{"formula": "Ti/Au(111) (single adatom, 1.5% biaxial tensile strain)", "xc": "r²SCAN+rVV10", "d_min(adatom–Au) at the saddle point of the lowest-energy hopping path [Å]": 2.53, "perpendicular height at the transition state for the most favourable hop, referenced to the clean surface's highest atom [Å]": 1.74, "Bader charge at the saddle point for the most favorable hop [e]": 1.26, "abs(μ_spin) on the adatom (Hirshfeld, easiest-hop saddle) [Bohr magnetons]": 1.74}